| Formula | Space group | System | Method | Remark | Result |
|---|---|---|---|---|---|
| cubic Pt | #225 | atomic H adsorbate on the (111)-oriented surface, unreconstructed, with the A step (close-packed, with a square microfacet), on the vicinal (557) surface with terraces 13.6 Å wide, one H per 8.3 Å of step | RPBE on rescaled PBEsol geometries | not checked against measurements; a single point with large forces left, so relaxing it would change the energy | energy gain on moving from the preferred terrace site to the preferred step site (positive if more stable at the step) 0.16 eV; step energy change Δβ per unit length (H moved from terrace to step) -19 meV/Å; base-10 logarithm of the occupation of the most favourable step site relative to the most favourable terrace site (dilute Boltzmann approximation, 25 °C) 2.7; base-10 logarithm of the occupation of the most favourable step site relative to the most favourable terrace site (dilute Boltzmann approximation, 200 °C) 1.7; base-10 logarithm of the occupation of the most favourable step site relative to the most favourable terrace site (dilute Boltzmann approximation, 400 °C) 1.2 |
| Cu | Fm-3m | solute Mo on the (100) surface, unreconstructed, with the step along [011], on the vicinal (9 -1 1) surface with terraces 11.4 Å wide, one Mo per 7.6 Å of step | r2SCAN+rVV10 on rescaled PBEsol geometries | not checked against measurements; a single point with large forces left, so relaxing it would change the energy; relaxed with another moment than this method's | energy gain on moving from the preferred terrace site to the preferred step site (positive if more stable at the step) 0.24 eV; step energy change Δβ per unit length (Mo moved from terrace to step) -32 meV/Å; base-10 logarithm of the occupation of the most favourable step site relative to the most favourable terrace site (dilute Boltzmann approximation, 25 °C) 4.1; base-10 logarithm of the occupation of the most favourable step site relative to the most favourable terrace site (dilute Boltzmann approximation, 200 °C) 2.6; base-10 logarithm of the occupation of the most favourable step site relative to the most favourable terrace site (dilute Boltzmann approximation, 400 °C) 1.8 |
| hexagonal Ru | #194 | atomic F adsorbate on the (0001)-oriented surface, unreconstructed, with the B step (close-packed, with a triangular microfacet), on the vicinal (01-19) surface with terraces 10.5 Å wide on average, between A and B steps in turn, one F per 8.1 Å of step | RPBE on rescaled PBEsol geometries | not checked against measurements | energy gain on moving from the preferred terrace site to the preferred step site (positive if more stable at the step) 0.45 eV; step energy change Δβ per unit length (F moved from terrace to step) -55 meV/Å; base-10 logarithm of the occupation of the most favourable step site relative to the most favourable terrace site (dilute Boltzmann approximation, 25 °C) 7.6; base-10 logarithm of the occupation of the most favourable step site relative to the most favourable terrace site (dilute Boltzmann approximation, 200 °C) 4.8; base-10 logarithm of the occupation of the most favourable step site relative to the most favourable terrace site (dilute Boltzmann approximation, 400 °C) 3.4 |
| Mo | Im-3m | solute In on the (110) surface, unreconstructed, with the step along [1-11], on the vicinal (5 4 -1) surface with terraces 11.5 Å wide, one In per 8.1 Å of step | r2SCAN+rVV10 on rescaled PBEsol geometries | not checked against measurements | energy gain on moving from the preferred terrace site to the preferred step site (positive if more stable at the step) 0.14 eV; step energy change Δβ per unit length (In moved from terrace to step) -17 meV/Å; base-10 logarithm of the occupation of the most favourable step site relative to the most favourable terrace site (dilute Boltzmann approximation, 25 °C) 2.3; base-10 logarithm of the occupation of the most favourable step site relative to the most favourable terrace site (dilute Boltzmann approximation, 200 °C) 1.5; base-10 logarithm of the occupation of the most favourable step site relative to the most favourable terrace site (dilute Boltzmann approximation, 400 °C) 1.0 |
| cubic Ni | #225 | atomic S adsorbate on the (111)-oriented surface, unreconstructed, with the A step (close-packed, with a square microfacet), on the vicinal (557) surface with terraces 12.0 Å wide, one S per 7.3 Å of step | DFT (PBEsol) | not checked against measurements | energy gain on moving from the preferred terrace site to the preferred step site (positive if more stable at the step) 0.56 eV; step energy change Δβ per unit length (S moved from terrace to step) -76 meV/Å; base-10 logarithm of the occupation of the most favourable step site relative to the most favourable terrace site (dilute Boltzmann approximation, 25 °C) 9.4; base-10 logarithm of the occupation of the most favourable step site relative to the most favourable terrace site (dilute Boltzmann approximation, 200 °C) 6.0; base-10 logarithm of the occupation of the most favourable step site relative to the most favourable terrace site (dilute Boltzmann approximation, 400 °C) 4.2 |